DFT results

Crystal; Space group; System; Functional; Mean outward shift of the defect site's first shell of neighbours [Å]; Largest shift of a host atom [Å]
monoclinic ordered CoGe0.5Si0.5; P21, No. 4; Si(Co)⁰ (next to 6 Co, 3 Ge and 4 Si), 32-atom simulation cell; PBEsol; 0.016; 0.198
monoclinic Pb4SnS2Se3; C2/m, No. 12; V(Pb)⁰ (site 2 of 2), 30-atom simulation cell; r²SCAN; 0.119; 0.287
FeSi-type ruthenium monosilicide; P213, No. 198; V(Ru)⁰, 32-atom simulation cell; LDA; -0.065; 0.163
CsCl-type ruthenium aluminide; -; V(Al)⁰, 32-atom simulation cell; PBEsol; -0.071; 0.071
α-GeTe; R3m; neutral Ge vacancy, under +1% of biaxial strain in the (0001) plane, 32-atom cell; PBEsol; 0.013; 0.111
trigonal ordered Ge0.75Si0.25; P3m1, No. 156; V(Ge)⁰ (site 4 of 9), 36-atom simulation cell; PBE; -0.359; 0.433
monoclinic YSc2Al3N6; Cm, No. 8; V(Al)⁰ (6-fold site), 24-atom simulation cell; PBE; 0.191; 0.677
monoclinic Rb3InS3; C2/m, No. 12; V(Rb)⁰ (next to 6 S), 28-atom simulation cell; PBEsol; 0.171; 0.474